Computed values

When an In atom (bonded to 5 O at 2.06 to 2.36 Å) in amorphous InGaZnO_x (In/Ga/Zn molar ratio 10/1/1) (quenched, defect-free, sample ID 3) is calculated with DFT-r2SCAN (remark: such values missed their lab check, which had only other elements; a learned potential made the glass; the sign means little, as η is near 1), the quadrupole coupling constant C_Q of ¹¹⁵In is 231 MHz and the EFG asymmetry parameter η is 0.91. When an In atom (bonded to 5 O at 2.08 to 2.18 Å) in amorphous oxide of In and Zn in the atomic ratio 1:1 (quenched, defect-free, sample ID 2) is calculated with DFT-r2SCAN (remark: such values missed their lab check, which had only other elements; a learned potential made the glass; the sign means little, as η is near 1), the quadrupole coupling constant C_Q of ¹¹⁵In is 182 MHz and the EFG asymmetry parameter η is 0.97. We ran LAK on r²SCAN geometries on an In atom (bonded to 6 O at 2.14 to 2.37 Å) in amorphous oxide of In and Zn in the atomic ratio 1:2 (quenched, defect-free, sample ID 2) (remark: such values missed their lab check, which had only other elements; a learned potential made the glass; the sign means little, as η is near 1) and found that its quadrupole coupling constant C_Q of ¹¹⁵In is -164 MHz. We ran LAK on r²SCAN geometries on an In atom (bonded to 6 O; 2.62 Å from the defect) at interstitial H (charge -1; as a hydroxyl; nearest metals Zn at 2.4 Å, Zn at 2.5 Å, In at 2.6 Å, In at 2.6 Å and In at 2.7 Å) in amorphous InGaZnO_x (In/Ga/Zn molar ratio 2/1/3) (remark: such values missed their lab check, which had only other elements; a learned potential made the glass; metals trap two of the electrons, and in HSE06 such forms are almost never as stable as charge +1; includes a lasting rearrangement of the glass) and found that its quadrupole coupling constant C_Q of ¹¹⁵In is 117 MHz. We ran HSE06 on r²SCAN geometries on an In atom (bonded to 6 O; to 7 O without the defect; 3.95 Å from the defect) at interstitial H (charge +1; as a hydroxyl; nearest metals In at 2.5 Å, In at 2.7 Å, In at 2.7 Å, Ga at 2.8 Å and Ga at 2.9 Å) in amorphous oxide of In and Ga in the atomic ratio 3:1 (remark: such values missed their lab check, which had only other elements; a learned potential made the glass; includes a lasting rearrangement of the glass) and found that its quadrupole coupling constant C_Q of ¹¹⁵In is -166 MHz. We ran LAK on r²SCAN geometries on an In atom (bonded to 5 O; to 6 O without the defect; 2.60 Å from the defect) at an O vacancy (charge +2; the missing O was bonded to 2 In and 2 Ga; nearest metals Ga at 2.3 Å, In at 2.3 Å, Ga at 2.6 Å, In at 2.6 Å and In at 3.4 Å) in amorphous InGaZnO_x (In/Ga/Zn molar ratio 4/2/3) (remark: such values missed their lab check, which had only other elements; a learned potential made the glass; the sign means little, as η is near 1) and found that its quadrupole coupling constant C_Q of ¹¹⁵In is -298 MHz. When an In atom (bonded to 5 O; 3.37 Å from the defect) at an O vacancy (charge +2; the missing O was bonded to 3 In; nearest metals In at 2.1 Å, In at 2.5 Å, In at 3.3 Å, In at 3.4 Å and In at 3.5 Å) in amorphous In2O3 is calculated with DFT-r2SCAN (remark: such values missed their lab check, which had only other elements; a learned potential made the glass; includes a lasting rearrangement of the glass), the quadrupole coupling constant C_Q of ¹¹⁵In is 293 MHz and the EFG asymmetry parameter η is 0.23. When an In atom (bonded to 5 O at 2.05 to 2.30 Å) in low-density amorphous structure of InGaZnO4 at 5.24 grams per cubic centimetre (quenched, defect-free, sample ID 8) is calculated with r²SCAN with semicore states (remark: such values missed their lab check, which had only other elements; a learned potential made the glass), the quadrupole coupling constant C_Q of ¹¹⁵In is -72 MHz. We ran r²SCAN with semicore states on an In atom (bonded to 5 O at 2.05 to 2.25 Å) in amorphous InGaZnO_x (In/Ga/Zn molar ratio 1/3/2) (quenched, defect-free, sample ID 3) (remark: such values missed their lab check, which had only other elements; a learned potential made the glass) and found that its quadrupole coupling constant C_Q of ¹¹⁵In is -244 MHz. We ran LAK on r²SCAN geometries on an In atom (with a share of the trapped electrons; neighbours O at 2.08, 2.12, 2.19, 2.20 and 2.34 Å; nearest metal Ga at 3.07 Å; 2.19 Å from the defect) at an O vacancy holding one H (charge -1; as H on metal; the missing O was bonded to 3 In; nearest metals In at 1.5 Å, In at 2.2 Å, Ga at 2.5 Å, In at 2.7 Å and In at 3.5 Å) in amorphous InGaZnO_x (In/Ga/Zn molar ratio 3/1/2) (remark: such values missed their lab check, which had only other elements; a learned potential made the glass; it may ionize in a larger cell; metals trap two of the electrons, and in HSE06 such forms are almost never as stable as charge +1; includes a lasting rearrangement of the glass) and found that its quadrupole coupling constant C_Q of ¹¹⁵In is -275 MHz and its EFG asymmetry parameter η is 0.40. We ran HSE06 on r²SCAN geometries on an In atom (bonded to 5 O; 3.00 Å from the defect) at interstitial H (charge -1; as a hydroxyl; nearest metals In at 2.7 Å, In at 2.7 Å, In at 2.9 Å, In at 3.0 Å and Ga at 3.0 Å) in amorphous In-Ga-Zn oxide (In:Ga:Zn = 3:1:1) (remark: such values missed their lab check, which had only other elements; a learned potential made the glass; metals trap two of the electrons, and in HSE06 such forms are almost never as stable as charge +1) and found that its quadrupole coupling constant C_Q of ¹¹⁵In is 175 MHz. We ran LAK on r²SCAN geometries on an In atom (bonded to 6 O; 3.89 Å from the defect) at interstitial H (charge -1; as a hydroxyl; nearest metals Zn at 2.3 Å, Zn at 2.4 Å, Ga at 2.5 Å, In at 2.7 Å and In at 3.0 Å) in amorphous In-Ga-Zn oxide (In:Ga:Zn = 1:2:1) (remark: such values missed their lab check, which had only other elements; a learned potential made the glass; metals trap two of the electrons, and in HSE06 such forms are almost never as stable as charge +1; the sign means little, as η is near 1) and found that its quadrupole coupling constant C_Q of ¹¹⁵In is -223 MHz. We ran LAK on r²SCAN geometries on an In atom (bonded to 5 O; 2.73 Å from the defect) at interstitial H (charge -1; as H on metal; nearest metals Zn at 1.6 Å, Zn at 1.7 Å, In at 2.7 Å, In at 3.4 Å and Ga at 3.6 Å) in amorphous InGaZnO_x (In/Ga/Zn molar ratio 5/1/6) (remark: such values missed their lab check, which had only other elements; a learned potential made the glass; usually not the lowest form at this charge; includes a lasting rearrangement of the glass) and found that its quadrupole coupling constant C_Q of ¹¹⁵In is 136 MHz. We ran DFT-r2SCAN on an In atom (bonded to 6 O; 3.81 Å from the defect) at an O vacancy holding one H (charge -1; as H on metal; the missing O was bonded to 2 In and 2 Zn; nearest metals Zn at 1.5 Å, In at 2.1 Å, In at 2.2 Å, Zn at 2.4 Å and In at 3.4 Å) in amorphous InGaZnO_x (In/Ga/Zn molar ratio 2/1/1) (remark: such values missed their lab check, which had only other elements; a learned potential made the glass; it may ionize in a larger cell; metals trap two of the electrons, and in HSE06 such forms are almost never as stable as charge +1) and found that its quadrupole coupling constant C_Q of ¹¹⁵In is -94 MHz and its EFG asymmetry parameter η is 0.33. When an In atom (bonded to 6 O at 2.06 to 2.64 Å) in amorphous In-Ga-Zn oxide (In:Ga:Zn = 2:2:1) (defect-free, quenched sample 6) is calculated with HSE06 on r²SCAN geometries (remark: such values missed their lab check, which had only other elements; a learned potential made the glass), the quadrupole coupling constant C_Q of ¹¹⁵In is -158 MHz. We ran DFT-r2SCAN on an In atom (bonded to 6 O; 3.63 Å from the defect) at an O vacancy (charge 0; the missing O was bonded to 1 Ga and 2 Zn; nearest metals Ga at 1.6 Å, Zn at 1.7 Å, Zn at 1.7 Å, Zn at 3.0 Å and Zn at 3.2 Å) in amorphous InGaZnO_x (In/Ga/Zn molar ratio 5/1/3) (remark: such values missed their lab check, which had only other elements; a learned potential made the glass) and found that its quadrupole coupling constant C_Q of ¹¹⁵In is 247 MHz and its EFG asymmetry parameter η is 0.77.